DFT results

* Ga4AgAu3Sr2 (#115): DFT (PBEsol) density of states within about 0.4 eV of the Fermi energy 0.453 states/eV per atom
* CaY2AlO (P4/mmm), neutral Ca vacancy, 30-atom cell: DFT (PBEsol) density of states within about 0.4 eV of the Fermi energy 0.394 states/eV per atom